First-principles data

| crystal | system | theory | remark | result |
|---|---|---|---|---|
| clean GaP(110) slab | reaction SbH3(g) → SbH2* + H* (dissociative adsorption; SbH2 goes to the Ga atom and H to the P atom) at two bonded surface atoms (bare Ga and bare P), periodic cell with a 1.25 nm² cross section | HSE06-D3(BJ)//r2SCAN+rVV10 | its k-points omit Γ, so the gap may be too wide | theoretical thin-slab E$_g$ including surface states prior to reaction 2.34 eV; position of the slab's highest filled level on the vacuum scale prior to the reaction step -6.03 eV; energy of the slab's lowest unoccupied state relative to the vacuum level before reaction -3.69 eV; theoretical gap between the highest occupied and lowest unoccupied levels of the thin slab at the transition state (surface states included) 2.32 eV; theoretical thin-slab band gap including surface states with the products adsorbed 2.33 eV |
| H-terminated Ge(110) (one H per surface Ge atom) | etch step (*Ge)(*GeH)2GeCl + H2O(g) → (*Ge)(*GeH)GeCl(OH) + *GeH2 (H2O breaking the Ge-Ge chain bond), periodic slab with a lateral area of 1.36 nm² | HSE06-D3(BJ)//r2SCAN+rVV10 | its k-points omit Γ, so the gap may be too wide | theoretical E$_g$ of the thin slab before reaction, surface states included 2.47 eV; vacuum-referenced highest occupied eigenvalue of the slab prior to the step -5.37 eV; slab LUMO energy vs. vacuum before the reaction step -2.90 eV; theoretical gap between the highest occupied and lowest unoccupied levels of the thin slab at the TS, including surface states 2.17 eV; theoretical band gap of the thin slab with adsorbed products, including surface states 2.36 eV |